formula, space group, case, experiment, method, result
CoPt2CuAl8, Cmmm, -, -, PET-OMat-S (machine-learned potential), volume 16.7 Å³ per atom
Pb2ScTaO6, Amm2, -, -, DFT (r2SCAN), calculated widest gap near the Fermi level 3.304 eV; calculated gap between filled and empty levels 3.304 eV
(001) TiMoAl4 surface, C2/m, 12.1 Å slab, -, DFT (PBEsol), work function 4.27 eV
alpha-cristobalite SiO2, P41212, -, "SiO2 (amorphous, fused silica): band gap 9.0 eV (298 K)", hybrid DFT (HSE06), calculated band gap 7.42 eV